First-principles data

We ran MACE-MPA-0 (machine-learned potential) on TiTaV2O6 (R3, no. 146) and found that its shear modulus (Hill average) is 59.29 GPa, its Young's modulus (Hill average) is 160.9 GPa, its elastic constant C11 is 257.2 GPa, its elastic constant C12 is 147.6 GPa, its elastic constant C13 is 158.4 GPa and its elastic constant C33 is 248.8 GPa.
When AgBi2S3F (P2_1/m, no. 11) is calculated with PET-MAD-S 1.6 (machine-learned potential), the shear modulus (Hill average) is 12.57 GPa, the Young's modulus (Hill average) is 33.98 GPa, the Poisson's ratio (Hill average) is 0.352, the longitudinal speed of sound in a polycrystal is 2.817 km/s, the transverse speed of sound in a polycrystal is 1.347 km/s and the elastic Debye temperature is 161.1 K.